DFT results

## TaCl₄(NSi₂H₆)⁺ → Cl⁺ + TaCl₃(NSi₂H₆) in the gas phase
ωB97M-V//ωB97X-D3(BJ) results
remark: not checked against measurements
D(0 K): 7.45 eV

## gaseous Rh(O2CH)2, name: bis(formato)rhodium
B2GP-PLYP-D3(BJ)//ωB97X-D3(BJ) results
remark: not checked against measurements
vertical IP: 9.38 eV
vertical electron affinity: 1.97 eV
adiabatic EA: 2.04 eV
vertical detachment energy of the anion: 2.28 eV